DFT results

optB88-vdW predicts that tetragonal MgTi$_{2}$Pt$_{2}$CuZn$_{2}$ (P$\bar{4}$m2) has a density of states within about 0.4 eV of the Fermi level of 0.571 states/eV per atom.